First-principles data

| Compound | Space group | Theory | Remark | Average DOS within approximately ±0.2 eV of the Fermi level [states/eV per atom] |
|---|---|---|---|---|
| MnFePtPd intermetallic | Cmmm | PBEsol | doubtful | 0.952 |